Relaxed structures from a DFT study of Ge on In's site at the P core of the perfect 60° dislocation in InP (F-43m)

They can include metastable forms and reference structures, such as a clean host or a free molecule. Learned potentials proposed many of the starting structures, and made any amorphous part.

The defect in the dipole's cell (GeIn287P288, charge +1), relaxed in r2SCAN:
576
Lattice="19.6787 -20.5315 -0.9592 23.5939 20.5315 0.4259 0 0 16.707" pbc="T T T"
P 23.933 -3.85 -0.064
In 19.056 -2.975 -0.071
In 26.345 -2.992 -0.058
P 16.715 -3.887 0.036
P 21.714 -7.256 0.123
P 29.094 -7.195 0.136
In 24.121 -6.411 0.089
P 31.579 -3.572 0.091
P 21.505 -17.528 0.21
In 23.96 -16.652 0.199
P 24.134 -14.089 0.223
In 26.583 -13.264 0.227
P 26.645 -10.678 0.19
In 21.78 -9.816 0.2
In 29.08 -9.81 0.215
In 16.919 -6.423 0.208
In 31.521 -6.229 0.191
P 11.409 -0.597 0.249
In 16.803 -16.678 0.271
P 16.948 -14.124 0.339
In 19.343 -13.239 0.263
P 19.38 -10.683 0.262
In 14.63 -9.853 0.399
P 14.561 -7.323 0.407
In 34.207 -2.893 0.408
P 12.249 -10.71 0.534
In 12.049 -3.038 0.511
P 42.132 -0.461 0.586
In 37.466 0.44 0.617
In 9.813 -6.596 0.689
P 34.996 -0.413 0.696
P 7.413 -7.331 0.761
P 37.997 2.961 0.771
In 5.406 -2.921 0.934
In 33.448 4.067 0.943
In 35.858 7.303 0.89
P 9.747 -4.07 0.959
P 33.441 6.574 1.004
P 5.999 -0.431 1.136
In 8.512 0.34 1.13
In 1.305 0.475 1.106
P 31.09 3.187 1.071
In 31.02 10.677 1.108
P 9.2 2.842 1.207
In 28.659 7.355 1.178
P 28.622 9.882 1.209
In 11.787 3.583 1.28
P 11.769 6.234 1.256
P 26.312 6.424 1.303
In 14.185 7.199 1.319
P 14.21 9.817 1.256
P 21.492 9.814 1.342
In 16.646 10.668 1.324
In 23.889 10.694 1.308
P 16.731 13.254 1.327
P 23.965 13.254 1.349
In 26.357 14.155 1.299
P 16.854 2.951 1.44
In 26.446 3.878 1.356
P 19.116 6.387 1.38
In 21.52 7.251 1.369
In 19.178 14.093 1.367
P 19.411 16.657 1.435
P 26.598 16.704 1.419
In 21.868 17.549 1.439
P 14.916 -0.566 1.46
P 24.106 2.959 1.466
In 19.263 3.822 1.47
In 17.26 0.403 1.626
P 22.159 -0.465 1.718
P 29.32 -0.422 1.71
In 24.523 0.425 1.707
P 20.28 -3.85 2.041
In 22.664 -2.991 2
In 31.419 0.859 2.019
P 27.681 -3.807 2.067
In 15.523 -3.006 2.108
In 30.122 -2.898 2.116
P 25.377 -7.248 2.19
In 20.494 -6.4 2.206
In 27.8 -6.385 2.207
In 20.346 -16.654 2.306
P 20.52 -14.098 2.347
In 22.937 -13.23 2.312
P 22.992 -10.666 2.29
P 30.279 -10.734 2.316
In 25.416 -9.823 2.272
P 18.114 -7.276 2.299
P 32.734 -7.167 2.303
P 17.929 -17.567 2.352
In 15.805 -13.235 2.439
In 18.194 -9.823 2.356
P 15.811 -10.696 2.478
In 13.386 -6.497 2.512
In 35.207 -6.391 2.452
P 13.243 -3.975 2.52
P 35.397 -3.811 2.505
In 11.055 -9.928 2.639
In 37.915 -2.991 2.568
P 11.036 -7.415 2.713
P 38.559 -0.481 2.7
In 41.009 0.436 2.681
In 34.043 0.682 2.827
In 6.333 -6.431 2.873
In 36.947 3.925 2.874
P 6.553 -3.85 3
Ge 8.807 -3.219 2.955
P 34.555 3.165 3.01
P 37.011 6.453 2.966
In 32.258 7.371 3.108
P 9.44 -0.897 3.235
P 2.433 -0.418 3.193
In 4.891 0.481 3.231
P 5.461 3 3.249
In 29.914 4.048 3.171
P 32.221 9.886 3.181
In 7.974 3.784 3.271
P 8.103 6.367 3.279
P 29.867 6.558 3.251
In 10.568 7.176 3.328
In 13.006 10.739 3.329
In 27.461 10.746 3.31
In 13.527 0.231 3.414
P 13.128 2.811 3.392
P 27.644 3.009 3.449
P 15.447 6.355 3.423
In 25.118 7.289 3.395
P 17.864 9.805 3.417
P 25.083 9.844 3.389
In 20.284 10.665 3.43
P 27.519 13.297 3.374
In 22.787 14.115 3.443
In 15.549 3.767 3.499
In 22.896 3.843 3.542
P 22.74 6.4 3.459
In 17.871 7.227 3.459
P 20.371 13.232 3.452
P 23.023 16.673 3.52
In 25.438 17.598 3.495
P 20.516 2.967 3.576
P 18.537 -0.46 3.756
P 25.757 -0.474 3.83
In 20.912 0.424 3.771
In 28.075 0.496 3.76
P 23.933 -3.85 4.114
In 19.054 -2.974 4.111
In 26.345 -2.993 4.119
P 16.709 -3.88 4.223
P 21.714 -7.256 4.302
P 29.094 -7.195 4.313
In 24.121 -6.411 4.267
P 31.579 -3.572 4.268
P 11.344 -0.696 4.346
P 21.506 -17.528 4.39
In 23.961 -16.652 4.383
P 24.134 -14.088 4.401
In 26.584 -13.265 4.403
In 19.343 -13.239 4.443
P 19.38 -10.683 4.442
P 26.645 -10.678 4.367
In 21.78 -9.816 4.378
In 29.081 -9.81 4.391
In 16.918 -6.419 4.388
In 31.521 -6.229 4.368
In 16.803 -16.678 4.451
P 16.948 -14.124 4.519
In 14.629 -9.853 4.579
P 14.561 -7.321 4.594
In 12.068 -3.118 4.608
In 34.207 -2.893 4.586
P 12.246 -10.707 4.719
In 9.815 -6.643 4.79
P 42.133 -0.461 4.763
In 37.466 0.44 4.796
P 9.752 -4.114 4.855
P 34.995 -0.413 4.874
P 7.407 -7.339 4.952
P 37.997 2.962 4.95
In 5.405 -2.907 5.106
In 33.448 4.067 5.12
In 35.858 7.306 5.072
P 31.09 3.188 5.248
P 33.441 6.574 5.182
P 6.039 -0.426 5.316
In 8.582 0.342 5.332
In 1.306 0.474 5.287
P 9.21 2.858 5.346
In 31.014 10.671 5.285
P 11.772 6.243 5.43
In 28.657 7.351 5.352
P 14.211 9.819 5.432
P 28.617 9.877 5.386
In 11.794 3.599 5.453
In 26.445 3.876 5.532
P 26.31 6.422 5.48
In 14.189 7.202 5.495
In 21.519 7.25 5.544
P 21.492 9.814 5.517
In 16.647 10.67 5.5
In 23.889 10.695 5.482
P 16.732 13.255 5.503
P 23.967 13.255 5.519
In 19.178 14.094 5.543
In 26.359 14.157 5.474
P 26.598 16.708 5.548
P 14.893 -0.558 5.633
P 16.852 2.949 5.618
P 24.105 2.957 5.642
In 19.262 3.82 5.646
P 19.115 6.386 5.556
P 19.411 16.658 5.612
In 21.869 17.549 5.616
In 17.247 0.399 5.794
P 22.157 -0.467 5.894
P 29.32 -0.422 5.887
In 24.522 0.424 5.883
P 20.278 -3.851 6.22
P 27.681 -3.807 6.244
In 22.662 -2.992 6.177
In 31.418 0.86 6.197
In 15.475 -3.006 6.279
In 30.122 -2.898 6.294
In 25.416 -9.824 6.448
P 25.377 -7.249 6.368
In 20.491 -6.401 6.385
In 27.8 -6.386 6.384
P 17.93 -17.567 6.531
In 20.348 -16.655 6.486
P 20.52 -14.098 6.526
In 22.938 -13.231 6.491
P 22.992 -10.666 6.468
P 30.28 -10.732 6.492
In 18.191 -9.822 6.535
P 18.111 -7.274 6.478
P 32.736 -7.166 6.48
In 15.805 -13.233 6.619
In 35.208 -6.39 6.629
P 15.808 -10.694 6.659
In 13.366 -6.485 6.69
P 13.186 -3.964 6.697
P 35.399 -3.81 6.681
In 37.917 -2.991 6.746
In 11.042 -9.889 6.812
P 11.003 -7.37 6.879
P 38.56 -0.48 6.878
In 41.01 0.436 6.859
In 34.043 0.683 7.004
In 6.281 -6.45 7.061
In 8.762 -3.165 7.076
In 36.946 3.926 7.052
P 37.011 6.454 7.146
P 6.376 -3.914 7.177
P 34.554 3.165 7.187
In 29.914 4.05 7.348
In 32.258 7.375 7.285
P 2.448 -0.423 7.365
In 4.909 0.471 7.408
P 5.471 2.995 7.424
In 7.987 3.773 7.439
P 8.107 6.361 7.449
P 29.867 6.56 7.427
P 32.218 9.89 7.358
P 9.526 -0.74 7.458
In 10.569 7.18 7.505
In 13.008 10.74 7.505
In 27.442 10.722 7.489
In 13.57 0.265 7.622
P 13.138 2.841 7.567
P 27.644 3.009 7.626
P 15.453 6.369 7.6
P 22.733 6.392 7.635
In 17.877 7.234 7.636
In 25.111 7.277 7.572
P 17.867 9.81 7.593
P 25.067 9.828 7.565
In 20.287 10.668 7.606
P 20.374 13.234 7.627
P 27.481 13.262 7.552
In 22.791 14.116 7.616
In 15.556 3.784 7.676
In 22.893 3.837 7.719
P 23.039 16.673 7.687
In 25.465 17.591 7.657
P 20.513 2.963 7.753
P 18.528 -0.46 7.928
In 20.906 0.419 7.944
In 28.074 0.496 7.937
P 25.757 -0.475 8.006
P 23.931 -3.852 8.292
In 19.036 -2.976 8.281
In 26.343 -2.994 8.296
In 24.12 -6.413 8.445
P 16.687 -3.878 8.388
P 31.58 -3.571 8.445
P 26.647 -10.681 8.542
P 21.712 -7.256 8.48
P 29.095 -7.195 8.489
In 31.523 -6.229 8.544
P 21.513 -17.534 8.564
In 16.802 -16.676 8.628
In 23.969 -16.656 8.557
P 24.138 -14.091 8.576
In 26.587 -13.268 8.575
In 19.342 -13.238 8.62
P 19.378 -10.682 8.62
In 21.779 -9.816 8.555
In 29.082 -9.809 8.568
In 16.904 -6.415 8.562
P 11.42 -0.629 8.582
P 16.947 -14.122 8.698
In 14.621 -9.844 8.756
P 14.546 -7.312 8.77
In 12.056 -3.077 8.825
In 34.209 -2.893 8.763
P 12.235 -10.692 8.887
P 42.139 -0.463 8.937
In 9.822 -6.617 9.005
In 37.466 0.442 8.973
P 7.411 -7.336 9.126
P 9.796 -4.128 9.137
P 34.995 -0.412 9.051
P 37.996 2.964 9.129
In 35.852 7.319 9.244
In 5.363 -2.929 9.291
In 33.447 4.069 9.297
P 31.089 3.187 9.424
P 33.44 6.576 9.358
P 6.042 -0.446 9.493
In 8.572 0.386 9.517
In 1.315 0.466 9.459
P 9.213 2.894 9.541
In 28.657 7.349 9.53
In 31.013 10.678 9.464
In 11.797 3.61 9.631
P 11.775 6.253 9.607
P 14.213 9.825 9.609
P 28.617 9.874 9.563
In 26.444 3.873 9.709
P 19.116 6.388 9.733
P 26.309 6.419 9.656
In 14.191 7.21 9.672
In 21.519 7.249 9.721
P 21.487 9.812 9.694
In 16.65 10.673 9.677
In 23.884 10.691 9.661
P 23.955 13.249 9.699
P 16.734 13.257 9.679
In 19.181 14.094 9.719
In 26.345 14.151 9.654
P 26.556 16.701 9.747
P 14.92 -0.553 9.824
P 16.856 2.955 9.795
P 24.104 2.955 9.819
In 19.264 3.823 9.823
P 19.419 16.658 9.786
In 21.88 17.546 9.786
In 17.264 0.407 9.98
P 22.154 -0.467 10.069
P 29.319 -0.423 10.063
In 24.52 0.421 10.059
P 20.266 -3.85 10.392
P 27.681 -3.808 10.42
In 22.654 -2.994 10.351
In 31.419 0.859 10.372
P 25.379 -7.252 10.543
In 15.494 -3.003 10.47
In 30.123 -2.898 10.47
P 22.994 -10.668 10.643
In 25.419 -9.828 10.625
In 20.485 -6.4 10.56
In 27.801 -6.386 10.561
P 17.933 -17.57 10.704
In 20.351 -16.659 10.658
P 20.523 -14.102 10.7
In 22.94 -13.232 10.665
P 30.282 -10.727 10.67
In 18.186 -9.818 10.71
P 18.103 -7.27 10.652
P 32.737 -7.163 10.657
In 15.801 -13.227 10.795
P 15.801 -10.687 10.835
In 35.211 -6.389 10.806
In 13.36 -6.473 10.874
P 13.211 -3.953 10.891
P 35.404 -3.809 10.858
In 37.925 -2.993 10.921
In 11.046 -9.902 11.001
In 41.012 0.432 11.031
P 11.012 -7.391 11.077
P 38.562 -0.482 11.052
In 6.282 -6.446 11.229
In 34.043 0.685 11.181
In 36.943 3.935 11.228
In 8.778 -3.178 11.285
P 37.004 6.465 11.321
P 6.38 -3.912 11.356
P 34.554 3.168 11.364
P 2.445 -0.427 11.544
In 29.913 4.048 11.525
In 32.256 7.374 11.462
P 32.218 9.887 11.535
P 9.527 -0.737 11.632
In 4.911 0.466 11.575
P 5.476 2.992 11.602
In 7.986 3.796 11.626
P 8.106 6.378 11.632
P 29.866 6.556 11.605
P 13.138 2.844 11.742
In 10.571 7.185 11.683
In 25.112 7.277 11.749
P 25.066 9.827 11.742
In 13.009 10.744 11.683
In 27.442 10.722 11.664
P 27.481 13.26 11.728
In 13.557 0.266 11.786
P 27.644 3.008 11.803
P 15.453 6.37 11.777
P 22.734 6.392 11.813
In 17.876 7.234 11.813
P 17.865 9.81 11.771
In 20.284 10.666 11.784
P 20.369 13.232 11.806
In 22.784 14.113 11.796
In 25.439 17.591 11.849
P 20.514 2.964 11.93
In 15.556 3.785 11.852
In 22.894 3.837 11.896
P 23.021 16.669 11.873
P 18.537 -0.459 12.111
In 20.913 0.421 12.125
In 28.074 0.495 12.113
P 25.756 -0.475 12.182
P 23.93 -3.852 12.463
In 19.042 -2.975 12.465
In 26.343 -2.994 12.471
In 24.12 -6.412 12.618
P 16.694 -3.876 12.583
P 31.58 -3.571 12.621
P 21.512 -17.534 12.741
In 23.968 -16.655 12.73
P 26.647 -10.681 12.723
In 21.779 -9.816 12.729
In 29.082 -9.809 12.747
P 21.712 -7.256 12.651
P 29.095 -7.195 12.667
In 16.905 -6.414 12.743
In 31.522 -6.229 12.722
In 16.803 -16.678 12.8
P 24.137 -14.091 12.753
In 26.587 -13.269 12.761
In 19.343 -13.239 12.792
P 19.379 -10.683 12.79
P 11.418 -0.623 12.768
P 16.948 -14.124 12.868
In 14.619 -9.837 12.937
In 34.21 -2.893 12.938
P 14.544 -7.305 12.953
In 12.056 -3.073 13.005
P 12.236 -10.689 13.081
P 42.135 -0.463 13.115
In 37.467 0.441 13.146
In 9.823 -6.607 13.186
P 34.996 -0.412 13.227
P 7.414 -7.334 13.296
P 37.997 2.963 13.299
P 9.797 -4.119 13.374
In 35.853 7.322 13.429
In 5.363 -2.931 13.459
In 33.448 4.071 13.475
P 33.44 6.578 13.535
In 1.308 0.467 13.633
P 31.09 3.191 13.603
In 31.014 10.68 13.637
P 6.035 -0.447 13.671
In 8.559 0.392 13.674
P 9.21 2.896 13.722
In 28.658 7.35 13.707
P 28.618 9.875 13.738
In 11.795 3.608 13.807
P 11.775 6.252 13.785
P 26.31 6.42 13.834
In 14.19 7.209 13.849
P 14.212 9.825 13.786
In 23.884 10.691 13.837
In 26.345 14.151 13.827
In 26.446 3.875 13.886
P 19.115 6.387 13.91
In 21.519 7.249 13.898
P 21.487 9.811 13.872
In 16.649 10.672 13.855
P 23.955 13.249 13.877
P 16.734 13.257 13.858
In 19.181 14.094 13.899
P 26.556 16.7 13.928
P 14.916 -0.556 13.995
P 16.855 2.953 13.972
P 24.105 2.956 13.997
In 19.263 3.822 14
P 19.418 16.657 13.969
In 21.879 17.545 13.976
P 22.158 -0.467 14.248
P 29.32 -0.421 14.24
In 17.261 0.403 14.157
In 24.523 0.423 14.237
In 22.664 -2.992 14.527
In 31.418 0.863 14.547
P 20.281 -3.851 14.567
P 27.68 -3.807 14.596
In 30.122 -2.897 14.646
P 25.377 -7.248 14.719
In 20.492 -6.402 14.735
In 27.8 -6.385 14.737
In 15.481 -3.002 14.657
In 20.348 -16.656 14.832
In 22.938 -13.23 14.841
P 22.992 -10.666 14.819
P 30.28 -10.733 14.848
In 25.416 -9.823 14.801
P 18.112 -7.277 14.825
P 32.735 -7.166 14.834
P 17.93 -17.567 14.88
P 20.521 -14.099 14.875
In 18.193 -9.823 14.884
In 15.806 -13.234 14.967
P 15.81 -10.696 15.005
In 35.207 -6.39 14.983
P 35.398 -3.81 15.035
In 13.36 -6.462 15.057
P 13.186 -3.941 15.095
In 37.916 -2.991 15.098
In 11.043 -9.879 15.189
P 38.56 -0.481 15.228
In 41.01 0.436 15.209
P 11.003 -7.36 15.277
In 6.283 -6.449 15.395
In 34.042 0.682 15.357
In 36.947 3.924 15.402
P 6.381 -3.914 15.532
In 8.765 -3.152 15.499
P 34.555 3.165 15.54
P 37.012 6.452 15.493
In 32.26 7.378 15.64
P 2.434 -0.423 15.722
In 4.889 0.475 15.738
In 29.914 4.053 15.703
P 32.221 9.893 15.711
P 9.532 -0.724 15.793
P 5.468 2.994 15.779
In 7.985 3.774 15.815
P 8.106 6.361 15.816
P 29.868 6.562 15.783
In 27.444 10.723 15.838
P 13.136 2.839 15.919
In 10.569 7.177 15.862
In 25.112 7.278 15.925
P 17.866 9.81 15.948
P 25.069 9.829 15.919
In 13.007 10.74 15.86
P 27.483 13.262 15.903
In 13.558 0.263 15.956
P 27.645 3.011 15.981
In 15.555 3.783 16.028
P 15.452 6.368 15.953
P 22.734 6.394 15.99
In 17.876 7.233 15.99
In 20.286 10.667 15.962
P 20.373 13.234 15.985
In 22.79 14.115 15.976
In 25.464 17.588 16.041
P 20.514 2.964 16.107
In 22.894 3.838 16.073
P 23.038 16.672 16.059
P 18.538 -0.461 16.288
In 20.913 0.422 16.302
In 28.075 0.498 16.291
P 25.758 -0.473 16.36
